DFT results

Crystal & Symmetry & Case & Theory & Remark & Result \\
\hline
wurtzite GaN & P63mc & Fe on Ga's site next to interstitial N, charge +1, spin 5/2, about C1 symmetry, nucleus: Ga with 4 N at 1.89 to 1.91 Å, 3.63 Å from the atom with the most spin & DFT-HSE06 & a state with opposed spins is lower; not HSE06's ground state; the isotropic part lacks core polarization & principal ⁶⁹Ga hyperfine value (smallest in size) -8.80 MHz; principal ⁶⁹Ga hyperfine value (middle in size) -9.11 MHz; principal ⁶⁹Ga hyperfine value (largest in size) -14.1 MHz \\
4H-SiC & P63mc & Ga on Si's site next to a vacancy of C, in its lowest form at each charge & DFT-r2SCAN & not checked against measurements & relaxation volume (charge 0) 2.0 Å³; slope of the formation energy with tensile biaxial strain in the (001) plane (charge 0) 53 meV/%; slope of the formation energy with tensile strain under uniaxial stress along [100] (charge 0, minimum over orientations) 14 meV/%; slope of the formation energy with tensile strain under uniaxial stress along [100] (charge 0, maximum over orientations) 35 meV/% \\
α-AlF3(01-12) at its sixfold site & - & reaction Al(THF)2* + 3 F* → Al vacancy + AlF3(THF)2(g) at a top Al atom (originally bonded to 6 F), 1.92 nm² cell & RPBE//r²SCAN+rVV10 & not checked against measurements; a state may be metastable & desorption energy of the etch product 2.32 eV \\
anatase-phase TiO2/ZrO2 superlattice with (100) interfaces & - & 2:2 layering, zero stress, P2/c symmetry, ideal-anatase axes & DFT-PBEsol & not checked against measurements & ionic polarization from formal charges 0.0 μC/cm² \\
Si vacancy near the SiO2/4H-SiC(1-100) interface & - & 3.7 Å inside the 4H-SiC as measured from interface 1, site with 4 bonds to C & DFT-HSE06 & one site in one model; one charge is only metastable; this method missed its lab check & transition level above valence band of 4H-SiC (-3/-4) 3.31 eV; transition level below conduction band of 4H-SiC (-3/-4) -0.17 eV; transition level above valence band of amorphous SiO2 (-3/-4) 5.46 eV; transition level below conduction band of amorphous SiO2 (-3/-4) 2.01 eV \\
Si(100)-(2×1):OH,H (1 OH + 1 H per dimer, all OH on one side of the row) & - & reaction O-H* + AlMe2(OiPr) → O-AlMe(OiPr)* + CH4 (first ligand exchange), 1.18 nm² supercell & r²SCAN+rVV10 & - & length of the new Al-O bond in the product 1.69 Å \\
F at the (20-21)[1-210] symmetric tilt grain boundary in hcp Ru & - & one solute atom per 0.72 nm² & DFT-PBEsol & only its sign in r2SCAN was checked against measurements & Rice-Wang change in the work of separation per solute atom (negative if embrittling) (solute left where the cleavage finds it) -2.97 eV \\
outward migration of O at the Si-terminated (10-11) surface of hexagonal MoSi2 & - & 1.4 O atoms/nm², from the lowest-energy site at a depth of 2.15–4.3 Å to the lowest-energy site within 2.15 Å below the surface & rev-vdW-DF2 & not checked against measurements; not the effective barrier, as the route passes a lower minimum that would trap the atom & energy of the saddle point relative to the starting site (without zero-point energy) 0.41 eV \\